DFT results

Calculations on an O atom (bonded to 2 In, 1 Ga and 1 Zn; 2.62 Å from the defect) at an O vacancy (charge +2; the missing O was bonded to 2 In and 2 Zn; nearest metals Zn at 2.2 Å, In at 2.5 Å, Zn at 2.6 Å, In at 2.7 Å and Zn at 3.6 Å) in a-In–Ga–Zn–O with cation ratio In:Ga:Zn = 3:1:1 with r2SCAN meta-GGA (remark: such values missed their lab check; a learned potential made the glass) yield a C_Q(¹⁷O) of 3.96 MHz and an electric field gradient asymmetry parameter of 0.53. Calculations on SiH4* dissociation to SiH3* + H* on Cl/Mo(321) with 7.2 Cl atoms/nm² (in-plane cell area 1.11 nm²) with RPBE//rev-vdW-DF2 (remark: the clean surface's value is doubtful) yield a transition-state destabilization relative to the clean surface, both energies referenced to the gas (positive = less stable) of 1.82 eV.